B20 cobalt monosilicide (P2₁3), Hf dopant on a Co site, dopant: Hf, 12.5% by r²SCAN => cell parameter a 4.525 Å, mean distance between the dopant and its 13 nearest neighbours 2.636 Å, relative change in mean atomic volume 9.949 %
BiInMg₁₄ (P6̄m2), Ag dopant on a Mg site (next to 1 Bi, 1 In and 10 Mg), 1-in-42 replacement by GAM (remark: doubtful) => density of states within about 0.4 eV of the Fermi energy 0.442 states/eV per atom